Calculated properties

compound, space group, case, experiment, functional, remark, result
amorphous-phase InGaZnO₄, -, one H2O molecule, -, r2SCAN on r2SCAN+rVV10 geometries, "not checked against measurements; a learned potential made the glass; for the intact gas, which may also react with the glass", "solution energy at the most stable site (relative to the free gas, negative if bound, median of 5 cells) -0.56 eV"
Ti on an outer site of S in free-standing monolayer TiS3, -, -, -, rev-vdW-DF2, depends on the cell's size; such values missed their lab check, (0/1-) thermodynamic transition level above the valence band edge 0.47 eV; (0/1-) thermodynamic transition level below the conduction band edge -0.17 eV; defect level ε(0/-1) with respect to the vacuum level -5.11 eV
"one Mo atom on free-standing monolayer 1H-MoS2 with two S vacancies, one in each face and as close as they can be, at 4% biaxial tension", -, where it lands, -, r2SCAN+rVV10, -, Bader charge on the Mo atom 0.20 e; m_Hirshfeld(Mo) 0.25 μ_B; total spin magnetic moment 2 μ_B; nearest-neighbor Mo-Mo distance 2.44 Å
aqueous-phase oxidation of GeHF₂-SiH₃ (a cluster representing SiGe) at the Ge-Si bond by the HO₂⁻ ion, -, "3 additional explicit water molecules, 1 M etchant, stepwise oxidation", -, ωB97M-V/SMD//B3LYP-D4, this method missed its lab check, "E_el(reactant complex) − E_el(separated reactants) -42.4 kJ/mol; electronic energy change from the separated reactants to the first intermediate (adduct) -94.3 kJ/mol; electronic energy of the second transition state relative to the separated reactants (Si-O forms, Ge-Si breaks and Ge-O breaks) -46.0 kJ/mol; electronic energy of the second intermediate relative to the separated reactants (with the bond broken and nothing in its place) -123.4 kJ/mol; electronic energy of the third transition state relative to the separated reactants (Ge-O forms and O-O breaks) -62.4 kJ/mol; electronic energy of the exit-channel complex relative to the separated-reactant asymptote -579.6 kJ/mol"
"surface reaction SiH₃CH₃(a) → CH₃(a) + SiH₃(a) on (Sc,Si)-terminated ScSi(010) in the c < a < b axis convention", -, -, -, optB88-vdW//rev-vdW-DF2, not checked against measurements; the program warned about an electronic state, "reaction energy relative to isolated adsorbed species, without coadsorbate interactions -0.04 eV"
amorphous SiO₂ with 4.1 OH groups/nm², -, "C atom (in a molecule with no bond to the surface; bonded to H and 2 N; C-N 1.32 to 1.36 Å) of intact adsorbed 1,2,4-triazole, at a coverage of 0.69/nm²", -, PBEsol ΔSCF on r2SCAN+rVV10 geometries, "not checked against measurements; one small patch, and a learned potential made the glass; the surface is metastable, as it has a lower form", "core-level C 1s binding-energy shift (relative to C bonded to H and 2 N in gaseous triazole, 1.32 and 1.36 Å from its heavy neighbours) 0.16 eV"
dissociation step *CCO → *CO + *C on the (211) facet of Ir, -, -, -, RPBE//rev-vdW-DF2, -, energy barrier for the surface reaction from the adsorbed initial state 0.14 eV
dissociative electron capture by gaseous Rh(O)H₂ to give Rh(O)H⁻ and atomic hydrogen, -, -, -, r2SCAN-D4//ωB97X-D3(BJ), not checked against measurements; a ground state's spin is unsure, thermochemical reaction threshold ΔE(0 K) 0.83 eV
AlHI₂* dissociation to AlHI* + I* at the (110) surface of molybdenum, -, -, -, harmonic transition-state theory on optB88-vdW//rev-vdW-DF2, the same calculation in rev-vdW-DF2 missed its lab check on barriers, log10 of the reaction probability per gas-surface collision at 300 °C 0.0
gas-phase dissociative electron attachment e⁻ + InH2(NMe3) → InH(NMe3)⁻ (as loosely held pieces) + H, -, -, -, CCSD(T)//ωB97X-D3(BJ), not checked against measurements, thermochemical reaction threshold ΔE(0 K) 1.77 eV
monoclinic HfO₂, -, "P substitutional on O (P_{O}), charge 0, spin 1/2, on the O site with 3 Hf at a mean 2.08 Å, about C1 symmetry, nucleus: Hf with 6 O at 2.06 to 2.28 Å and 1 P at 2.45 Å, 2.45 Å from the atom with the most spin", -, r2SCAN on HSE06 geometries, this charge is never the stable one; the isotropic part lacks core polarization, A_iso(¹⁷⁷Hf) 72.4 MHz; axial part (A∥ − A_iso)/2 of the ¹⁷⁷Hf hyperfine tensor 7.11 MHz
amorphous MoO₃ with 4.1 × 10¹⁴ OH/cm² (model of Mo native oxide), -, "reaction C2H5O* → C2H4O + H* at a full inhibitor layer of ethanol (bound by EtOH + OH* → C2H5O* + H2O; 3.4 per nm²), 1.46 nm² periodic slab model", -, transition-state theory on optB88-vdW//r2SCAN+rVV10, "r2SCAN+rVV10 missed its lab check on layers' densities and losses; an upper limit; from a constrained structure, not a true saddle; one patch of a glass that a learned potential made; with estimated vibrations", Arrhenius activation energy of the forward reaction at 250 °C 1.09 eV; log10[k₊ (s⁻¹)] for the forward reaction at 250 °C 3.0
rutile cell of 16 TiO₂ formula units with 1 Ti replaced with Sc and 1 H inserted interstitially, -, "minimum-energy configuration among those tried, relaxed to σ = 0, SG P1, ideal rutile axes a ≤ b, one domain, 0 K, constant strain", -, DFT (PBEsol), "the same calculation in r2SCAN+rVV10 missed its lab check; the rutile cell can't hold a distortion that may lower it; functionals disagree on how polar it is; the cell is polar, so this may be a frozen ferroelectric's response; undoped rutile TiO2 comes out much too soft", average total (electronic + ionic) dielectric constant 210; total (electronic + ionic) dielectric constant along a 148; static dielectric constant along b 183; c-axis static dielectric constant 298
silicon–palladium neutral-atom pair in isolation, -, putative electronic ground state, -, scalar-relativistic r2SCAN, -, energy of the HOMO with the atoms 0.2 Å apart -7.02 eV; energy of the HOMO with the atoms 0.25 Å apart -7.16 eV; energy of the HOMO with the atoms 0.3 Å apart -7.20 eV; energy of the HOMO with the atoms 0.35 Å apart -5.58 eV; energy of the HOMO with the atoms 0.4 Å apart -5.37 eV; energy of the HOMO with the atoms 0.45 Å apart -5.10 eV
oxidation of the Si–C bond in Si(OH)₃-CH₃ (a cluster model of a low-k organosilicate dielectric) by aqueous H₂SO₅, -, "3 extra waters included explicitly, relative to the preassociated etchant at 1 M, multistep oxidation path", -, B3LYP-D4/C-PCM, this method missed its lab check, Gibbs energy change at 25 °C on going from the structure at the foot of the ωB97M-V barrier to the one at its top 133.4 kJ/mol
"thermal ALD of NiAl on Al/Ni-terminated NiAl(110) from Ni(CO)4, then Al(CH3)2Cl, then H2", -, "doses: 10 Pa for 2 s then 100 Pa for 10 s then 100 Pa for 10 s, with 5 s purges", -, a mean-field microkinetic model on RPBE//rev-vdW-DF2 (worse than guessing on published processes), "this model missed its lab check; growth from the precursor alone may be false; the model has no sink for the precursor's carbon, so any that stays limits growth; no growth of NiAl, with solid C favoured; that may be false, as this functional puts deposition too far uphill", net areal density of Al atoms added per cycle at 300 °C 0.00 atoms/nm²; net areal density of Ni atoms added per cycle at 300 °C 0.00 atoms/nm²
CaF2-type CoSi₂, -, "P-vacancy pair (P_{Si}–Vac_{Si}), minimum-energy geometry along the jump path", -, RPBE, not checked against measurements, defect relaxation volume -6.1 Å^3
CCH₂CH₂CCCHCHC* dissociation to CCHCH₂CCCHCHC* + H* at the (0001) surface of ruthenium, -, -, -, RPBE//rev-vdW-DF2, -, energy barrier for the surface reaction from the adsorbed initial state 0.67 eV
Ga₂O₃ with an amorphous structure, -, "Ga atom (bonded to 4 O; 3.27 Å from the defect) at an O vacancy (charge 0; the missing O was bonded to 3 Ga; nearest metals Ga at 1.3 Å, Ga at 1.7 Å, Ga at 3.0 Å, Ga at 3.2 Å and Ga at 3.3 Å)", -, DFT (r2SCAN), such values missed their lab check; a learned potential made the glass; includes a lasting rearrangement of the glass, ⁷¹Ga quadrupole coupling C_Q (eQV_zz/h) -8.7 MHz; quadrupolar asymmetry 0.88
bare Al(111), -, "recoil ejection of Al from the surface, kick 25° from the outward normal at a random open azimuth to the Al atom, which has 9 Al-Al bonds to the surface and is outermost, 0.83 nm² cell at 0 K", -, r2SCAN molecular dynamics, not checked against measurements, "outward kinetic energy of the emitted aluminum atom far from the surface, estimated for a recoil of 5.38 eV 0.21 eV; outward kinetic energy of the emitted aluminum atom far from the surface, estimated for a recoil of 6.813 eV 1.60 eV"
beta-Si3N4, P63/m, "interstitial N, in its lowest form at each charge", -, hybrid DFT (HSE06), the supercell may bias an open shell's anisotropy; not checked against measurements, "ΔE^f (q = 0, hydrostatic, ΔV/V_0 = -1.5%) 279 meV; ΔE^f (q = 0, hydrostatic, ΔV/V_0 = +1.5%) -275 meV; E_form(ε_biax = -2%) − E_form(ε_biax = 0), (001) plane, q = 0 827 meV; E_form(ε_biax = +2%) − E_form(ε_biax = 0), (001) plane, q = 0 -847 meV; formation energy at -1% strain under [100] uniaxial stress relative to the unstrained crystal, charge state 0, energetically most favourable orientation 16 meV; formation energy at +1% strain under [100] uniaxial stress relative to the unstrained crystal, charge state 0, energetically most favourable orientation -202 meV"
reaction Rh(acac)(CO)2(g) + 3/4 chd(g) → Rh(s) + 5/4 C6H6(g) + 4 CO(g) + 11/4 H2(g), -, "acac: acetylacetonate, chd: 1,3-cyclohexadiene", -, CCSD(T) with measured sublimation enthalpies, -, 298 K reaction enthalpy 2.30 eV
loss of H⁻ from CHF₂CF₂CH₂F on gas-phase electron attachment to leave neutral CHF₂CF₂CHF, -, "parent molecule: 1,1,2,2,3-pentafluoropropane", -, CCSD(T)//ωB97X-D3(BJ), not checked against measurements, thermochemical reaction threshold ΔE(0 K) 3.61 eV
gas-phase ion-pair formation e⁻ + TaEtCl2 → TaCl2⁻ + C2H5⁺ + e⁻, -, -, -, r2SCAN-D4//ωB97X-D3(BJ), not checked against measurements; a ground state's spin is unsure, thermochemical reaction threshold ΔE(0 K) 9.83 eV
bare TiN(100), -, "reaction [C4H9S]* + Ru(chd)(CO)3 → [C4H9S]Ru(chd)(CO)2* + CO (Ru(chd)(CO)3 = tricarbonyl(1,3-cyclohexadiene)ruthenium) at a full inhibitor layer of butanethiol (bound by BuSH → C4H9S* + ½ H2; 5.6 per nm²), less one molecule per cell,, 1.78 nm² cell", -, r2SCAN+rVV10, an unconfirmed saddle; the reference layer relaxed to a lower form, q_Bader of the reacting S atom at the transition state -0.51 e; q_Bader of the reacting Ru atom at the transition state 0.74 e; q_Bader of the reacting C atom at the transition state 1.07 e
gaseous SiCl(NMe2)3, -, name: chlorotris(dimethylamino)silane, -, ωB97X-D3(BJ), -, zero-point energy 6.876 eV
lone hafnium atom on a free-standing one-layer h-BN membrane with a 21.8° pentagon/heptagon tilt grain boundary of the B-B bonded type, -, -, -, HSE06+rVV10 on r2SCAN+rVV10 geometries, the same calculation in r2SCAN+rVV10 missed its lab check, E_sheet + E_free atom − E_sheet+atom at the most stable site 1.77 eV; energy of the lowest-energy site referenced to the adatom on the pristine sheet -1.00 eV
Cu monomer on W(110) with a quarter of the first-layer atoms replaced by Ge, -, -, -, transition-state theory on PBEsol with r2SCAN+rVV10's prefactor, "not checked against measurements; the added element's arrangement is assumed; the prefactor is assumed, and may be tenfold off", "site-exchange rate per path with a top-layer atom, 25 °C 52000 s⁻¹; site-exchange rate per path with a top-layer atom, 100 °C 1.7e+06 s⁻¹; site-exchange rate per path with a top-layer atom, 250 °C 9.2e+07 s⁻¹; site-exchange rate per path with a top-layer atom, 400 °C 8.3e+08 s⁻¹"
RhAl, Pm-3m, "free-standing 3.01 nm thick (111) film, 35 atomic layers, both faces Al-terminated, 300 K, current along [1-21]", -, DFT (r2SCAN), not checked against measurements, ballistic conductance per unit width at E − E_F = -0.2 eV 15.3 G₀/nm; ballistic conductance per unit width at E − E_F = -0.1 eV 15.4 G₀/nm; ballistic conductance per unit width at E − E_F = +0.1 eV 15.0 G₀/nm; ballistic conductance per unit width at E − E_F = +0.2 eV 16.1 G₀/nm
TiNi2Cu, Pmmn, with the a axis shorter than b, -, PBEsol + Boltzmann transport, the same calculation in r2SCAN missed its lab check, "λ_a at 295 K, electron mean free path from (ρλ)_a/ρ_ph,a 8.68 nm; b-axis electron mean free path at 295 K, ρλ/ρ_ph 8.25 nm; EMFP at 295 K, ∥ c (ρλ product / phonon-limited resistivity) 7.97 nm; current-weighted electron mean free path along the a axis at 295 K 9.60 nm; λ_e along b (current-weighted, T = 295 K) 9.48 nm; current-weighted average electronic mean free path in the c direction at 295 K 9.09 nm"
NiSi, "Pnma, no. 62", "(001) surface plane, outer planes as cut: Si/Si/Ni/Ni at depths of 0.0/0.9/1.5/2.2 Å, axes: 5.2 × 3.4 × 5.6 Å", NiSi (Pnma): work function 4.84 eV, rev-vdW-DF2, not checked against measurements, E_vac − E_F 4.95 eV
"CHF₃ adsorbed on H-terminated Si(111), with one H on each top Si atom", -, "undissociated, 0.87 molecules/nm²", -, r2SCAN+rVV10, -, "net Bader charge of the adsorbate -0.03 e; adsorption-induced change in vacuum level, ΔE_vac 0.38 eV"